Calculated properties

Hf$_2$TiSnO$_8$ [Immm, orthorhombic]; PBEsol; longest Hf–neighbour distance in the first coordination sphere: 2.083 Å
HfVSe$_4$ [Cmmm, orthorhombic], +3% axial strain in the [100] direction; PBEsol; longest Hf–neighbour distance in the first coordination sphere: 2.739 Å; mean lateral strain ε$_{lat}$: -1.185 %
Hf$_2$ZrTiO$_8$ [Pmm2, orthorhombic], +1.5% axial strain in the [100] direction; PBE; longest Hf–neighbour distance in the first coordination sphere: 2.160 Å; mean lateral strain ε$_{lat}$: -0.472 %
HfSnO$_4$ [Cmmm, orthorhombic], -1% axial strain in the [001] direction; PBE; longest Hf–neighbour distance in the first coordination sphere: 2.105 Å; mean lateral strain ε$_{lat}$: 0.328 %
ordered Hf$_{0.75}$Zr$_{0.25}$N [C2/m, monoclinic], +1% axial strain in the [001] direction; PBEsol; longest Hf–neighbour distance in the first coordination sphere: 2.253 Å; mean lateral strain ε$_{lat}$: -0.282 %
HfZrNbN3 [Imm2], -2% uniaxial strain along [100]; PBEsol; longest Hf–neighbour distance in the first coordination sphere: 2.231 Å; mean lateral strain ε$_{lat}$: 0.595 %
HfTiFe$_2$H$_2$ [Amm2, orthorhombic], (001) plane strained biaxially by -0.8%; PBE; longest Hf–neighbour distance in the first coordination sphere: 2.365 Å; ε$_⊥$ (normal to the (001) plane): 0.788 %
Hf$_3$TiNb$_2$N$_6$ [C2/m, monoclinic], -3% axial strain in the [001] direction; r2SCAN; longest Hf–neighbour distance in the first coordination sphere: 2.231 Å; mean lateral strain ε$_{lat}$: 0.822 %
HfPtS$_4$ [P2/m, monoclinic], (100) plane strained biaxially by -2.4%; rev-vdW-DF2; longest Hf–neighbour distance in the first coordination sphere: 2.525 Å; ε$_⊥$ (normal to the (100) plane): 2.111 %
HfGe$_2$SiO$_8$ [Cmmm, orthorhombic], +2.4% axial strain in the [010] direction; PBEsol; longest Hf–neighbour distance in the first coordination sphere: 2.087 Å; mean lateral strain ε$_{lat}$: -0.171 %
Ti$_2$HfCN$_2$ [Imm2, orthorhombic], +1% axial strain in the [100] direction; PBEsol; longest Hf–neighbour distance in the first coordination sphere: 2.227 Å; mean lateral strain ε$_{lat}$: -0.215 %
ordered Hf$_{0.5}$Zr$_{0.5}$O$_2$ [Pc, monoclinic], (010) plane strained biaxially by -1%; PBEsol; longest Hf–neighbour distance in the first coordination sphere: 2.207 Å; ε$_⊥$ (normal to the (010) plane): 0.725 %
SnHfSi$_2$O$_8$ [Imm2, orthorhombic]; r2SCAN; longest Hf–neighbour distance in the first coordination sphere: 2.062 Å
HfSSe [P2$_1$/m, monoclinic], +0.8% axial strain in the [001] direction; PBE+D3(BJ); longest Hf–neighbour distance in the first coordination sphere: 2.674 Å; mean lateral strain ε$_{lat}$: -0.143 %
HfMoCN [Pm], +0.5% biaxial strain in the (001) plane; PBEsol; longest Hf–neighbour distance in the first coordination sphere: 2.282 Å; ε$_⊥$ (normal to the (001) plane): -0.416 %
ordered Hf$_{0.75}$Ti$_{0.25}$B [Cmmm, orthorhombic]; PBEsol; longest Hf–neighbour distance in the first coordination sphere: 2.430 Å